Task: estimate the GGA-PBEsol result for a (110)-oriented surface of L10 NiPd (P4/mmm) (slab thickness = 7.5 Å).
Answer: computed band gap 0.0 eV

Task: estimate the PET-OMat-S+D3(BJ) (machine-learned potential) result for B substituting for C (site 4 of 5) in SnSi4C5 (P3m1) (1 in 15).
Answer: substitution energy 1.5 eV

As measured, ZrS2 (P-3m1) has a formation enthalpy of -135.3 kcal/mol (298 K).
Task: estimate the AM05 result for ZrS2 (P2_1/c) (remark: doubtful: it includes the strain energy of another functional's geometry).
Answer: energy of formation -1.6 eV per atom

Task: estimate the GGA-PBE result for Br at the S position (Br_S) (5-fold site) in a sheet of ordered Sb2S1.5Te1.5 (on 1 of 6 sublattice sites).
Answer: substitution energy -0.1 eV